First-principles data

* Fe12Ga2SiGe (I4/mmm, #139): DFT (r2SCAN) (remark: doubtful: it includes the strain energy of another functional's geometry) enthalpy of mixing ΔH_mix from the P4/mmm end members Fe6GaSi and Fe6GaGe -0.718 meV atom⁻¹